First-principles data

Task: estimate the PET-OMat-S (machine-learned potential) result for Ta4C2SiGe (P-6m2).
Answer: elastic stiffness constant C44 158.6 GPa, Poisson's ratio (Hill) 0.274, vL (polycrystal) 5.338 km s⁻¹, transverse sound velocity vt of the polycrystalline aggregate 2.977 km s⁻¹ and elastic Debye temperature θD 408.9 K

Q: What does PET-OMat-S (machine-learned potential) give for RbNa2TaSe4 (I-42m)?
A: The elastic stiffness constant C44 is 7.45 GPa, the Poisson's ratio (Hill) is 0.336, the vL (polycrystal) is 2.500 km s⁻¹, the transverse sound velocity vt of the polycrystalline aggregate is 1.242 km s⁻¹ and the elastic Debye temperature θD is 129.3 K.